compound  case  method  remark  result
single free-standing layer of hexagonal BN  one impact of a neutral 5 eV H atom, incident along the normal, on a line that passes 0.71 Å from B at the top and 0.73 Å from N at the top, slab at 0 K, depths below the host's highest atom, negative above it  r2SCAN molecular dynamics  one trajectory, not a mean  kinetic energy carried by the projectile 0.3 fs into the trajectory 5.04 eV; kinetic energy carried by the projectile 2.3 fs into the trajectory 4.98 eV; kinetic energy carried by the projectile 4.4 fs into the trajectory 4.53 eV; kinetic energy carried by the projectile 6.7 fs into the trajectory 2.69 eV; kinetic energy carried by the projectile 8.5 fs into the trajectory 0.11 eV; kinetic energy carried by the projectile 11.5 fs into the trajectory 2.41 eV
Si₀.₅Ge₀.₅(100)-2×1 passivated with one chlorine atom per dimer atom  one impact of a neutral 25 eV Kr atom, incident along the normal, on a line that passes 0.53 Å from Cl 2.0 Å above the top and 1.22 Å from Ge at the top, slab at 0 K, depths below the host's highest atom, negative above it  r2SCAN molecular dynamics  one trajectory, not a mean  kinetic energy carried by the projectile 1.3 fs into the trajectory 25.02 eV; kinetic energy carried by the projectile 9.8 fs into the trajectory 24.96 eV; kinetic energy carried by the projectile 18.5 fs into the trajectory 24.11 eV; kinetic energy carried by the projectile 27.5 fs into the trajectory 19.12 eV; kinetic energy carried by the projectile 33.7 fs into the trajectory 12.16 eV; kinetic energy carried by the projectile 41.1 fs into the trajectory 6.19 eV
clean Mo(110)  one impact of a neutral 25 eV Kr atom, incident along the normal, on a line that passes 0.87 Å from Mo at the top and 0.84 Å from Mo 2.1 Å below the top, slab at 0 K, depths below the host's highest atom, negative above it  r2SCAN molecular dynamics  one trajectory, not a mean  kinetic energy carried by the projectile 51.2 fs into the trajectory 4.81 eV; kinetic energy carried by the projectile 77 fs into the trajectory 1.62 eV; kinetic energy carried by the projectile 104.4 fs into the trajectory 2.66 eV; kinetic energy carried by the projectile 130.3 fs into the trajectory 3.02 eV; kinetic energy carried by the projectile 179.2 fs into the trajectory 3.09 eV; kinetic energy carried by the projectile 203.5 fs into the trajectory 3.07 eV
monoclinic-phase HfO₂(1̄11) without adsorbates  one impact of a neutral 50 eV Ar atom, incident at 75° from the normal, on a line that passes 1.67 Å from Hf 0.9 Å below the top and 1.94 Å from O 0.4 Å below the top, slab at 0 K, depths below the host's highest atom, negative above it  r2SCAN molecular dynamics  one trajectory, not a mean  kinetic energy carried by the projectile 25.9 fs into the trajectory 49.99 eV; kinetic energy carried by the projectile 30.1 fs into the trajectory 50.05 eV; kinetic energy carried by the projectile 55.3 fs into the trajectory 48.00 eV; kinetic energy carried by the projectile 61.4 fs into the trajectory 43.81 eV; kinetic energy carried by the projectile 77.2 fs into the trajectory 46.49 eV; kinetic energy carried by the projectile 107.4 fs into the trajectory 47.19 eV
reconstructed clean β-Si₃N₄(0001)  one impact of a neutral 25 eV Cl atom, incident along the normal, aimed at a point 0.1 Å from the highest Si atom, on a line that passes 0.10 Å from Si 0.6 Å below the top and 1.66 Å from N at the top, slab at 0 K, depths below the host's highest atom, negative above it  r2SCAN molecular dynamics  one trajectory, not a mean  kinetic energy carried by the projectile 0.8 fs into the trajectory 25.27 eV; kinetic energy carried by the projectile 6.1 fs into the trajectory 25.46 eV; kinetic energy carried by the projectile 11.5 fs into the trajectory 25.69 eV; kinetic energy carried by the projectile 16.8 fs into the trajectory 23.69 eV; kinetic energy carried by the projectile 22.3 fs into the trajectory 6.46 eV; kinetic energy carried by the projectile 29.6 fs into the trajectory 0.22 eV
bare a-InGaZnO₄  one impact of a neutral 15 eV Ar atom, incident along the normal, on a line that passes 0.86 Å from O 2.0 Å below the top and 1.02 Å from Zn 2.0 Å below the top, slab at 0 K, depths below the host's highest atom, negative above it  r2SCAN molecular dynamics  the total energy wasn't well conserved; one trajectory, not a mean; a learned potential made the glass  kinetic energy carried by the projectile 1.3 fs into the trajectory 15.04 eV; kinetic energy carried by the projectile 8.9 fs into the trajectory 15.05 eV; kinetic energy carried by the projectile 16.6 fs into the trajectory 14.80 eV; kinetic energy carried by the projectile 24.4 fs into the trajectory 12.36 eV; kinetic energy carried by the projectile 34.2 fs into the trajectory 2.44 eV; kinetic energy carried by the projectile 38.6 fs into the trajectory 0.54 eV
clean Cu(100)  one impact of a neutral 50 eV Ar atom, incident along the normal, on a line that passes 0.95 Å from Cu at the top and 1.75 Å from Cu at the top, slab at 0 K, depths below the host's highest atom, negative above it  r2SCAN molecular dynamics  one trajectory, not a mean  kinetic energy carried by the projectile 22.8 fs into the trajectory 22.94 eV; kinetic energy carried by the projectile 29.3 fs into the trajectory 17.79 eV; kinetic energy carried by the projectile 103.9 fs into the trajectory 0.97 eV; kinetic energy carried by the projectile 185.5 fs into the trajectory 1.23 eV; kinetic energy carried by the projectile 242.4 fs into the trajectory 1.22 eV; kinetic energy carried by the projectile 327.8 fs into the trajectory 1.17 eV
free sheet of graphene  one impact of a neutral 25 eV F atom, incident along the normal, on a line that passes 1.10 Å from C at the top and 1.11 Å from C at the top, slab at 0 K, depths below the host's highest atom, negative above it  r2SCAN molecular dynamics  one trajectory, not a mean  kinetic energy carried by the projectile 0.6 fs into the trajectory 26.36 eV; kinetic energy carried by the projectile 4.4 fs into the trajectory 26.47 eV; kinetic energy carried by the projectile 8.2 fs into the trajectory 24.78 eV; kinetic energy carried by the projectile 12.9 fs into the trajectory 15.30 eV; kinetic energy carried by the projectile 14.8 fs into the trajectory 9.91 eV; kinetic energy carried by the projectile 21.4 fs into the trajectory 1.58 eV